Simulation summary

Crystal; Symmetry; System; Method; Remark; Result
Cu3CoSc4; #25; -; GGA-PBEsol; -; "density 5.350 g/cm³; mean distance to the nearest neighbour 2.587 Å; lattice constant a 3.278 Å; lattice constant b 4.221 Å; lattice constant c 9.632 Å; mean distance from the Cu site to its 9 nearest neighbours 2.700 Å"
Pb2BaTe3; #164; ε_biax = -1% in the (0001) plane; DD-r²SCANH; -; computed band gap 1.88 eV
In3Mg; #221; -; MVS; doubtful; mean Fermi velocity 13.96 10⁵ m/s
Ge3Te4; #166; P = 2 GPa; rev-vdW-DF2; -; volume 26.4 Å³/atom